Formula	Space group	System	Functional	Remark	Result
ordered crystalline InGaZnO4	P2/m	Ti_i migration, q=+4	r2SCAN	In r2SCAN a form with the displaced host atom further from the guest, or the host further rearranged, lies up to 0.9 eV below the lowest compact form	migration barrier along [0 1 0] 1.70 eV; upper-bound estimate of the (0 0 1) in-plane migration energy barrier 2.40 eV; upper limit of the migration energy for three-dimensional diffusion 2.80 eV
Sn(PF6)F	P1	vacancy on the F sublattice, 1a site (0.54, 0.92, 0.87), most favorable growth conditions for the defect	r²SCAN+rVV10 with HSE06 band edges	further charges may be stable	energy of defect formation with the Fermi level at the gap centre 0.74 eV
C2H10CdCl4N2	P21/c	(100) face, outermost layer H, subsurface 2 H, from the bulk band edges	HSE06	-	CBM depth below vacuum 2.14 eV
In2Se5	C2/m	(40-1) face, outermost layer Se, subsurface Se and In, from the bulk band edges	r²SCAN+rVV10	-	ionization energy 5.79 eV
SnO	P4/nmm	Zn migration by the interstitial mechanism, tetragonal, charge +2	HSE06	-	2D migration barrier in the (0 0 1) plane 0.61 eV
UOCl	R-3m	-	r²SCAN+rVV10	-	interlayer distance in the bulk crystal 9.64 Å; closest interlayer contact distance 3.66 Å
monoclinic HfO2	P21/c	Mg on Hf's site next to interstitial F	HSE06	Mg_Hf–F_i(-1) can rearrange into a lower defect; Mg_Hf–F_i can rearrange into a lower defect	(-3/-1) CTL above the VBM 2.16 eV; (-3/-1) CTL below the CBM 3.53 eV
GdTiO3	Pnma	neutral vacancy on the O sublattice, lattice site 8d, (x, y, z) = (0.19, 0.56, 0.69), μ_O at the O-rich limit	r²SCAN+U	-	total moment difference (final − initial) 0.0 μB
Sc11Si10	I4/mmm	(110) surface, ending in Sc4Si8 over Si	r2SCAN	-	WF 4.06 eV
HgF2	Fm-3m	(110) face, outermost layer HgF2, subsurface HgF2, from the bulk band edges	HSE06	-	ionization energy 8.57 eV
anatase TiO2	-	complex of a Nb atom occupying a Ti lattice site and an Y atom occupying a Ti lattice site	r2SCAN	-	(0/+1) CTL above the VBM 0.21 eV
Li4SeO5	C2/c	F on O's site, site 8f at 0.18 0.33 0.66	DD-RSH-CAM	-	(0/+1) CTL above the VBM 5.37 eV; (0/+1) CTL below the CBM 2.13 eV; (-1/0) CTL above the VBM 5.69 eV; (-1/0) CTL below the CBM 1.81 eV